Calculated properties

Compound & System & Theory & Remark & Result \\
\hline
adsorbate-free amorphous HfO$_2$ & reaction HfCp(NMe2)3 → Hf(C5H5)(NMe2)2* + NMe2* (HfCp(NMe2)3 = (cyclopentadienyl)tris(dimethylamido)hafnium), 1.19 nm² slab cell, gas phase at 10 Pa & transition-state theory on r2SCAN+rVV10 & this method missed its lab check on sticking probabilities; crowded by its periodic images; one patch of a glass that a learned potential made & log10 of the net rate per site in s⁻¹, ignoring competing reactions (150 °C) 4.1; log10 of the net rate per site in s⁻¹, ignoring competing reactions (250 °C) 4.1; log10 of the net rate per site in s⁻¹, ignoring competing reactions (350 °C) 4.0; log10 of the net rate per site in s⁻¹, ignoring competing reactions (450 °C) 4.0 \\
amorphous SiO2 with 4.1 OH per nm² & reaction C10H23Si* + H2 → C10H24Si + H* at a full inhibitor layer of (dimethylamino)dimethyl(octyl)silane (bound by SiMe2(nOct)(NMe2) + H* → SiC10H23* + C2H7N; 2.8 per nm²), 1.45 nm² cell, gas at 10 Pa & transition-state theory on rev-vdW-DF2//r2SCAN+rVV10 & r2SCAN+rVV10 missed its lab check on layers' densities and losses; crowded by its periodic images; one patch of a glass that a learned potential made; the reference surface relaxed to a lower form; the slab has a lower form & log10 of the net rate per site in s⁻¹, ignoring competing reactions (150 °C) -26.0; log10 of the net rate per site in s⁻¹, ignoring competing reactions (250 °C) -20.5; log10 of the net rate per site in s⁻¹, ignoring competing reactions (350 °C) -16.8; log10 of the net rate per site in s⁻¹, ignoring competing reactions (450 °C) -14.2 \\
pristine (100) surface of TiN & reaction [C6H6N]* + Mo(MeCp)(CO)2(NO) → [C6H6N]Mo(MeCp)(CO)(NO)* + CO (Mo(MeCp)(CO)2(NO) = dicarbonyl(methylcyclopentadienyl)(nitrosyl)molybdenum) at a full inhibitor layer of aniline (bound by aniline → C6H6N* + ½ H2; 4.5 per nm²), 1.78 nm² slab cell, gas phase at 10 Pa & transition-state theory on r2SCAN+rVV10 & not checked against measurements; from a constrained structure, not a true saddle; its electronic state is in doubt; the final products' energy is unknown; with estimated vibrations & log10 of the net rate per site in s⁻¹, ignoring competing reactions (150 °C) -47.1; log10 of the net rate per site in s⁻¹, ignoring competing reactions (250 °C) -38.8; log10 of the net rate per site in s⁻¹, ignoring competing reactions (350 °C) -33.1 \\
Ru (0001), bare & reaction HfCp(NMe2)3 → C11H22HfN3* + H* (by C-H scission; HfCp(NMe2)3 = (cyclopentadienyl)tris(dimethylamido)hafnium) at a full inhibitor layer of 1-octanethiol (bound by OctSH → C8H17S* + ½ H2; 5.7 per nm²), 1.57 nm² slab cell, gas phase at 10 Pa & transition-state theory on rev-vdW-DF2//r2SCAN+rVV10 & not checked against measurements; from a constrained structure, not a true saddle; the final products' energy is unknown; the inhibitors move aside, over an unknown barrier; with estimated vibrations & log10 of the net rate per site in s⁻¹, ignoring competing reactions (150 °C) -98.9; log10 of the net rate per site in s⁻¹, ignoring competing reactions (250 °C) -81.4; log10 of the net rate per site in s⁻¹, ignoring competing reactions (350 °C) -69.4 \\
Cu (110), bare & reaction MoCl5 → MoCl4* + Cl*, 1.08 nm² slab cell, gas phase at 10 Pa & transition-state theory on optB88-vdW//r2SCAN+rVV10 & r2SCAN+rVV10 missed its lab check on sticking probabilities; the saddle may be that of another motion & log10 of the net rate per site in s⁻¹, ignoring competing reactions (150 °C) 4.2; log10 of the net rate per site in s⁻¹, ignoring competing reactions (250 °C) 4.1; log10 of the net rate per site in s⁻¹, ignoring competing reactions (350 °C) 4.0; log10 of the net rate per site in s⁻¹, ignoring competing reactions (450 °C) 3.8 \\
W (110), bare & reaction Hf(NMe2)4 → C8H23HfN4* + H* (by C-H scission; Hf(NMe2)4 = tetrakis(dimethylamido)hafnium) at a full inhibitor layer of benzoic acid (bound by PhCOOH → C7H5O2* + ½ H2; 2.0 per nm²), 1.48 nm² slab cell, gas phase at 10 Pa & transition-state theory on optB88-vdW//r2SCAN+rVV10 & not checked against measurements; assumes that the H is carried off; with estimated vibrations & log10 of the net rate per site in s⁻¹, ignoring competing reactions (150 °C) -3.0; log10 of the net rate per site in s⁻¹, ignoring competing reactions (250 °C) -3.7; log10 of the net rate per site in s⁻¹, ignoring competing reactions (350 °C) -4.2 \\